Computed values

TlBiSSe [C2/m] | r2SCAN meta-GGA (remark: doubtful: it includes the strain energy of another functional's geometry) | formation energy from the elements: -0.5 eV per atom
GaAlPSb [R3m], on the lattice of GaAlAsSb | PBE+D3 | density of states within about 0.2 eV of the Fermi energy: 0.044 states/eV per atom